ordered BaCaSnAs₀.₅P₁.₅ (No. 8) by HSE06 => energy of mixing from BaCaSnAs2 and BaCaSnP2 in the Cmc21 structure 6.901 meV/atom